DFT results

Ni2CoMo, (001) surface slab, about 8 Å thick ({0001} on the underlying hexagonal axes), with Pt for the outermost Co | PBEsol | mean nearest-neighbour distance 2.466 Å | vertical height h between the lowest and highest atoms 6.524 Å | nearest-neighbour distance from a substitution site to the rest of the slab 2.484 Å
WMo9 (space group P4/mmm), (110) surface, 8.9 Å film | SG4 (remark: doubtful: it includes the strain energy of another functional's geometry) | surface formation energy 3.28 J/m²
MgY2CoO6 (space group R-3), (11-20) surface, 5.4 Å film | r²SCAN+rVV10 | electron affinity (EA) 5.32 eV
Ni4Zn3Ge (space group I4/mmm), (100) surface, 7.7 Å film | HSE06 | DOS within ~0.2 eV of EF 0.371 states/eV per atom
Pt2MoSiGe2 (space group Pmc2_1), neutral carbon interstitial, 24-atom cell | PBEsol | DOS within ~0.4 eV of EF 0.284 states/eV per atom
ordered TaSe0.25S2.75 (space group Pm) | OFR2 (remark: doubtful: it includes the strain energy of another functional's geometry) | mixing energy relative to TaSe3 and TaS3 in the P21/m structure -10.68 meV per atom
ordered Mg0.5Zn0.5S0.5Se0.5 (space group Cm), substitutional lithium impurity at the zinc site (next to 1 S and 3 Se), 1 in 8 | PET-OMat-S+D3(BJ) (machine-learned potential) | substitution energy E_sub -0.29 eV
Zn2MgS2Te (space group Imm2) | PET-OMat-S (machine-learned potential) | formation energy per atom -0.81 eV atom⁻¹
Sc4CSeS2 (space group I4/mmm) | BLYP | DOS within ~0.4 eV of EF 0.394 states/eV per atom
NbTeSeI2 (space group C2/m), sheet, 1 layer | HSEsol | electron affinity (EA) 3.56 eV
ordered Hf0.75Ti0.25S1.25Se0.75 (space group Cm), substitutional phosphorus impurity at the selenium site (next to 2 Hf and 1 Ti), 1 in 9 | r²SCAN+D3(BJ)-ATM (remark: doubtful) | substitution energy E_sub 2.20 eV
stannite GaCuZn2Se4 (space group I-42m) | PET-OMAD-S (machine-learned potential) | polycrystalline shear modulus in the Voigt-Reuss-Hill approximation 27.96 GPa | polycrystalline Young's modulus (Hill) 73.32 GPa | C11 87.44 GPa | C12 52.95 GPa | C13 53.51 GPa | C33 87.25 GPa
Ga4BaO7 (space group Pmn2_1), substitutional germanium impurity at the gallium site (site 1 of 2), 6.25% Ge | r2SCAN | cell length a 13.12 Å | b 5.252 Å | cell length c 5.019 Å | ⟨d⟩ from the doped site to its 4 NNs 1.769 Å | ΔV/V (per-atom volumes) 1.078 %
LiZrPdAl (space group F-43m), Mg substituting for Li, 1 in 8 | r²SCAN+D3(BJ)-ATM | substitution energy E_sub 0.99 eV
KInSbH (space group R3m), (11-20) surface, 6.8 Å film | MS-PBEl | electron affinity (EA) 3.12 eV
Nb2TiGe6 (space group C222), neutral niobium vacancy, 36-atom cell, from the pure elements | SCAN (remark: doubtful: it includes the strain energy of another functional's geometry) | defect formation enthalpy ΔHf 3.27 eV
In7GaSe6S2 (space group P1), neutral Ga-on-In antisite (site 6 of 7), 32-atom cell, from the pure elements | PET-OMat-S+D3(BJ) (machine-learned potential) | defect formation enthalpy ΔHf 0.01 eV
ZrRu17 (space group P-6m2), far pair | optB88-vdW (remark: doubtful: it includes the strain energy of another functional's geometry) | defect pairing energy (negative when pairing is favourable) 0.162 eV
MnLiCs2H6 (space group P-3m1), substitutional oxygen impurity at the hydrogen site, 8.33% O | HSE06 (remark: doubtful) | computed largest spacing between adjacent energy levels near the Fermi level 2.022 eV
θ-Ga2Cu, substitutional silicon impurity at the gallium site, 25% Si | r2SCAN | DOS within ~0.4 eV of EF 0.240 states/eV per atom
CaAl2Te4 (space group Cccm), Si substituting for Al, 1 in 12 | BEEF-vdW (remark: doubtful: it includes the strain energy of another functional's geometry) | substitution energy E_sub 1.86 eV
Zn3Zr12Hf (space group P4/mmm), neutral hafnium-on-zirconium antisite (site 1 of 5), 32-atom cell | PBEsol | DOS within ~0.4 eV of EF 1.013 states/eV per atom
MoTiN (space group I4_1md), (110)-oriented surface, 5.9 Å film | r²SCAN+rVV10 | workfunction 3.61 eV
NbNiP2 (space group P6_3/mmc), (11-20)-oriented surface, 8.4 Å film | HSE12 | workfunction 4.56 eV